Simulation summary

compound, case, method, remark, result
Si36N22C28H54 model of a-SiCN:H at 39 at% H, "one H2O molecule, TS at the bottleneck of a single cell, center 2 Å from the nearest atom of the guest-free glass, closest contact d(H···H) = 1.92 Å", r2SCAN+rVV10, "the glass is a bond-switching model; for the intact gas, which may also react with the glass", harmonic wavenumber of the guest with the glass held still (highest mode) 3860 cm-1; harmonic wavenumber of the guest with the glass held still (2nd highest mode) 3750 cm-1; harmonic wavenumber of the guest with the glass held still (3rd highest mode) 1580 cm-1; harmonic wavenumber of the guest with the glass held still (4th highest mode) 380 cm-1; harmonic wavenumber of the guest with the glass held still (5th highest mode) 320 cm-1; harmonic wavenumber of the guest with the glass held still (6th highest mode) 210 cm-1
borosilicate glass with an atomic ratio B:Si = 4:15 (modeled as Si30B8O72), "one H2 molecule, transition state for passage through the bottleneck of one cell (ring of 7 Si, 3 B and 10 O), centred 2.49 Å from the nearest atom of the undeformed glass, tightest contact H to O at 2.40 Å", r2SCAN+rVV10, "the glass is a bond-switching model; one of the path's saddles is unconfirmed, so the barrier may be too low", harmonic wavenumber of the guest with the glass held still (highest mode) 4410 cm-1; harmonic wavenumber of the guest with the glass held still (2nd highest mode) 570 cm-1; harmonic wavenumber of the guest with the glass held still (3rd highest mode) 440 cm-1; harmonic wavenumber of the guest with the glass held still (4th highest mode) 250 cm-1; harmonic wavenumber of the guest with the glass held still (5th highest mode) 140 cm-1